Calculated properties

[HSEsol] SiGe [R-3m]: theoretical electronic band gap = 0.96 eV; vs observed: Si0.5Ge0.5 (alloy, amorphous): optical gap 1.45 eV (film, hydrogenated a-Si,Ge:H, about 50 at.% Ge, glow discharge, Tauc plot)
[PBEsol] BaHfNi4Al6 [P6/mmm], under biaxial strain of +2.4% in the (0001) plane, other dimensions fixed: density of states within about 0.4 eV of the Fermi energy = 0.628 states/eV per atom, elastic strain energy = 13.22 meV per atom, average in-plane normal stress (+ tensile, − compressive) = 5.236 GPa
[PBE] TaVSe5 [Pm], at 4 GPa: density of states within about 0.2 eV of the Fermi energy = 0.594 states/eV per atom, spin polarisation near the Fermi level = 23.36 %, largest local spin magnetic moment μ_spin = 0.567 μB
[r2SCAN] TiPtSi [F-43m], -2.4% biaxial strain in the (001) plane: V/N = 16.5 Å³/atom
[PBE+U] BaMn3Cr4O12 [Im-3]: ΔEf = -2.27 eV atom⁻¹
[rev-vdW-DF2] Ta2Mo2SSe7 [P3m1] (remark: doubtful): unit-cell parameter c = 25.73 Å
[PBEsol] Na2TaNbO6 [Fm-3m]: bulk modulus B0 = 201 GPa
[PBE] HfFe6Ga6 [Immm]: ΔEf = -0.28 eV atom⁻¹
[LDA] Ti3Sn [Pm-3m]: DOS at the Fermi level = 1.184 states/eV per atom, ⟨vF⟩ = 2.156 10⁵ m/s
[HSE06@PBE] SnSi7 [P-43m], uniaxial ε_[110] = +1.5%, ε⊥ = 0: theoretical direct band gap = 0.690 eV
[PBEsol+D3(BJ)] Hg3Zn3STe5 [P3m1]: ΔEf = -0.13 eV atom⁻¹
[PBE] Mo6IrPt [Pm-3]: density of states within about 0.2 eV of the Fermi energy = 1.210 states/eV per atom